DFT results

| compound | space group | method | density of states at the Fermi level [per eV per atom] |
|---|---|---|---|
| Zr3Zn4Ga2 | C2/m | r2SCAN | 0.38 |
| Y₂Ni₂Zn₁₅ | R3̄m | r2SCAN | 0.45 |
| Y₂NiPt₃Ge₄ | P4̄m2 | r2SCAN | 0.59 |
| Ca₃Y₂TaN₆ | C2/m | r2SCAN | 0.56 |
| Ni₂HfTe₃ | P2₁/m | r2SCAN+rVV10 | 0.64 |
| Ti₂Nb₄C₃P₃ | C2/c | r2SCAN | 0.25 |
| Ho₂SbO₂ | I4/mmm | r2SCAN | 0.12 |
| Mg7Ag2Zn2 | Imm2 | r2SCAN | 0.34 |
| Ba2InGa4Al3 | P-4m2 | r2SCAN | 0.22 |
| K4Ac3PaSe8 | R-3m | r2SCAN+rVV10 | 0.26 |
| AgIn₁₂Bi₃ | P4/mmm | r2SCAN | 0.42 |
| ZnFe(PO₄)₂ | P2₁/m | r2SCAN+U | 0.25 |
| ScAlGe2 | P4/mmm | r2SCAN | 0.45 |
| CoSn2 | Cmce | r2SCAN | 0.34 |
| Y₄Au₃Ga | Pmm2 | r2SCAN | 0.69 |
| SeBr₂Cl₃F₆ | C2/m | r2SCAN+rVV10 | 0.11 |
| Ac₄ThP₅ | I4/m | r2SCAN+rVV10 | 0.23 |
| cubic EuTiO₃ | - | r2SCAN | 0.26 |
| La₂Ni₂SbP | P6̄m2 | r2SCAN | 0.45 |
| Hf₂V₃Ge | P6₃/mmc | r2SCAN | 0.48 |
| YHfPd₂ | P4/mmm | r2SCAN | 0.82 |
| La₃PtTe₂ | I4/mmm | r2SCAN+rVV10 | 0.97 |
| Ti₃AuH₃ | Pm3̄n | r2SCAN | 0.34 |
| Ta3VRu4 | Pmmm | r2SCAN | 0.66 |